First-principles data

crystal & symmetry & case & theory & remark & mean electron effective mass [m_e] \\
\hline
CdMg$_{2}$ZnS$_{3}$Se & Cm, No. 8 & under biaxial strain of +2.4% in the (001) plane & LDA & - & 0.17 \\
yttrium orthotantalate & P2$_{1}$/c, No. 14 & - & MS2 & - & 0.65 \\
Pb2SnZrO6 & Fm-3m & - & mBJ & - & 0.34 \\
In$_{3}$GaSe$_{2}$S$_{2}$ & R3m, No. 160 & - & PBE+D3(BJ) & - & 0.11 \\
Sr3MgPtO6 & R-3c & -0.8% uniaxial strain along [1-100] & revPBE & doubtful & 3.76 \\
InAuS3 & C2/c & - & PBEsol & - & 0.64 \\
K$_{2}$Na$_{2}$H$_{4}$SeS$_{3}$ & Cm, No. 8 & +2.25% shear deformation between [100] and [010] & PBE & - & 0.36 \\
Li$_{2}$TaNbO$_{6}$ & C2, No. 5 & under uniaxial strain of -0.5% in the [001] direction & PBEsol & - & 1.61 \\
NaLiAs$_{2}$F$_{12}$ & R$\bar{3}$m, No. 166 & - & PBE & - & 1.01 \\
In$_{6}$TeSe$_{2}$S$_{3}$ & Cm, No. 8 & uniaxially strained by -3.6% along [100], zero transverse strain & r2SCAN+D3(BJ) & - & 0.14 \\
zirconium orthogermanate & Pmmn, No. 59 & - & r2SCAN & - & 0.32 \\
rock salt strontium sulphide & Fm$\bar{3}$m, No. 225 & - & r2SCAN & - & 0.42 \\